α-titanium sesquioxide / DFT-PBEsol / ΔHf -3.0 eV per atom [observed: formation enthalpy = -1518 kJ/mol (298 K)]
Rb5Sr2Bi3 (I4/mmm) / PET-OMAD-S (machine-learned potential) / ΔHf -0.5 eV per atom